Computed values

A thin film exposing the (010) face of Zn5Ni2La (film thickness ~7 Å, plane indexed on the ordered lattice, Hg replacing the outermost Zn atoms) was studied in LDA (remark: doubtful), where its D(E) averaged from about 0.2 eV below to about 0.2 eV above EF equals 0.592 states/eV per atom.

A (111)-oriented surface of L12 Rh3Ti (film 13.2 angstroms in thickness) was studied in HSE06, where its D(E) averaged from about 0.2 eV below to about 0.2 eV above EF equals 0.642 states/eV per atom.